Calculations on monoclinic Ge₉SnSi₂ (space group Cm, monoclinic) (+4.5% uniaxial strain along [010]) with rev-vdW-DF2 yield a calculated band gap of 0.00 eV.
With r²SCAN, we obtain for CuAu-ordered Ga₂AsSb (space group P4̄m2, tetragonal) a volume of 25.8 Å³ per atom.